* Pd5Zn2Cu (space group I4/mmm): r2SCAN volume 14.1 Å³ per atom
* trigonal Pt-Au compound Pt₃Au₂ (space group P3̄m1), (112̄0) plane strained biaxially by +3%: r2SCAN volume 16.7 Å³ per atom
* trigonal Hg₃Al₃S₃I₂Br (space group P31m): optB88-vdW volume 29.5 Å³ per atom
* monoclinic GeSi₃ (space group P2/m): HISS volume 20.5 Å³ per atom
* orthorhombic Ba₂Zn₃S₅ (barium zinc sulfide) (space group Cmmm): PBEsol volume 24.3 Å³ per atom
* Y2ZnIn (space group Fm-3m), +1% biaxial strain in the (110) plane: CHGNet 0.3.0 (machine-learned potential) volume 25.3 Å³ per atom
* tetragonal Zr-Ti-Cu-In compound ZrTi₂CuIn₂ (space group I4/mmm): r2SCAN volume 18.3 Å³ per atom
* rhombohedral PbMgS₂ (lead magnesium sulfide) (space group R3̄m): LDA volume 20.9 Å³ per atom